According to LDA, In4BSb5 (R3m) (remark: doubtful: it includes the strain energy of another functional's geometry) has a formation enthalpy of 0.2 eV atom⁻¹.
At the r²SCAN level, MgCu2SnSSe3 (Cm) shows a formation enthalpy of -0.6 eV atom⁻¹.